Relaxed structures from a DFT study of one impact of a neutral 15 eV Ar atom on bare Ge(100), with buckled dimers (p(2×2)); incident along the normal, on a line that passes 1.00 Å from Ge 1.6 Å below the top and 1.57 Å from Ge 3.0 Å below the top

They can include metastable forms, forms that only their symmetry keeps from distorting, and reference structures, such as a clean host or a free molecule. Many lattices were held, and may come from another functional. Learned potentials proposed many of the starting structures, and made any amorphous part.

A slab after an impact (112 Ge and 32 H atoms), relaxed in r2SCAN with the first 64 atoms held:
144
Lattice="11.3135 11.3135 0 -11.3135 11.3135 0 0 0 23.7" pbc="T T F"
H -0.855 1.992 2
H 0.855 3.665 2
H -3.683 4.815 2.007
H 1.992 4.802 2
H -1.974 6.498 2.007
H 3.665 6.511 2
H -6.511 7.648 2
H -0.842 7.63 2.007
H 4.802 7.649 2
H -4.802 9.322 2
H 0.842 9.34 2.007
H 6.511 9.322 2
H -9.34 10.472 2.007
H -3.665 10.459 2
H 1.974 10.472 2.007
H 7.648 10.459 2
H -7.63 12.155 2.007
H -1.992 12.168 2
H 3.683 12.155 2.007
H 9.322 12.168 2
H -6.499 13.287 2.007
H -0.855 13.305 2
H 4.815 13.287 2.007
H -4.815 14.997 2.007
H 0.855 14.978 2
H 6.499 14.997 2.007
H -3.683 16.128 2.007
H 1.992 16.115 2
H -1.974 17.812 2.007
H 3.665 17.825 2
H -0.842 18.944 2.007
H 0.842 20.653 2.007
Ge 0 2.828 2.938
Ge -2.828 5.657 2.938
Ge 2.828 5.657 2.938
Ge -5.657 8.485 2.938
Ge 0 8.485 2.938
Ge 5.657 8.485 2.938
Ge -8.485 11.313 2.938
Ge -2.828 11.313 2.938
Ge 2.828 11.313 2.938
Ge 8.485 11.313 2.938
Ge -5.657 14.142 2.938
Ge 0 14.142 2.938
Ge 5.657 14.142 2.938
Ge -2.828 16.97 2.938
Ge 2.828 16.97 2.938
Ge 0 19.799 2.938
Ge 1.414 1.414 4.353
Ge -1.414 4.243 4.353
Ge 4.243 4.243 4.353
Ge -4.243 7.071 4.353
Ge 1.414 7.071 4.353
Ge 7.071 7.071 4.353
Ge -7.071 9.899 4.353
Ge -1.414 9.899 4.353
Ge 4.243 9.899 4.353
Ge 9.899 9.899 4.353
Ge -4.243 12.728 4.353
Ge 1.414 12.728 4.353
Ge 7.071 12.728 4.353
Ge -1.414 15.556 4.353
Ge 4.243 15.556 4.353
Ge 1.414 18.384 4.353
Ge -2.778 2.793 5.757
Ge 2.772 2.873 5.758
Ge -5.643 5.672 5.763
Ge 0.009 5.674 5.761
Ge 2.883 8.446 5.756
Ge -2.872 8.54 5.756
Ge 8.433 8.526 5.759
Ge -5.672 11.305 5.76
Ge 0.017 11.325 5.76
Ge 5.67 11.326 5.762
Ge 11.296 11.308 5.756
Ge -2.784 14.09 5.755
Ge 2.788 14.194 5.756
Ge -5.665 16.955 5.761
Ge -0.014 16.962 5.764
Ge 2.87 19.749 5.753
Ge -4.111 4.311 7.08
Ge -1.352 7.206 7.074
Ge 1.55 9.966 7.077
Ge -7.209 12.664 7.077
Ge 4.311 12.861 7.073
Ge -4.305 15.423 7.078
Ge -1.549 18.319 7.083
Ge 1.342 21.084 7.063
Ge -1.375 1.406 7.25
Ge 4.285 7.056 7.248
Ge -1.366 12.717 7.248
Ge 1.396 4.291 7.251
Ge -7.027 7.064 7.251
Ge -4.257 9.944 7.25
Ge 7.058 9.942 7.253
Ge 1.404 15.6 7.25
Ge -2.708 5.759 8.49
Ge 0.098 8.606 8.478
Ge -8.606 11.207 8.475
Ge 2.954 11.412 8.486
Ge -5.762 14.027 8.48
Ge 5.754 14.262 8.482
Ge -2.947 16.866 8.495
Ge -0.094 19.681 8.479
Ge 0.016 2.845 8.703
Ge 2.837 5.685 8.693
Ge -5.644 8.509 8.698
Ge 5.673 8.497 8.703
Ge -2.806 11.332 8.698
Ge 8.501 11.335 8.696
Ge 0.021 14.158 8.694
Ge 2.853 16.985 8.702
Ge -4.154 7.029 10.013
Ge 1.344 7.158 9.999
Ge -7.152 9.964 10.003
Ge 1.51 12.682 10.007
Ge 7.005 12.809 10.001
Ge -6.999 15.505 9.995
Ge -1.479 15.616 10.013
Ge -1.333 21.151 9.988
Ge -1.62 4.092 10.09
Ge -1.533 9.708 10.078
Ge 4.041 9.752 10.088
Ge -9.683 12.874 10.08
Ge -4.102 12.939 10.076
Ge 4.125 15.362 10.082
Ge -4.031 18.539 10.094
Ge 1.564 18.597 10.077
Ge -0.806 6.248 10.758
Ge 0.614 10.539 10.772
Ge -10.498 10.719 10.757
Ge 4.854 11.906 10.763
Ge -6.254 12.118 10.757
Ge 6.272 16.195 10.779
Ge -4.847 16.382 10.756
Ge -0.586 17.77 10.757
Ge 2.281 8.834 11.647
Ge -7.928 13.809 11.64
Ge -3.177 14.693 11.646
Ge -2.257 19.459 11.637
Ge -2.464 7.953 11.65
Ge -8.824 9.034 11.65
Ge 3.202 13.604 11.65
Ge 7.934 14.483 11.652
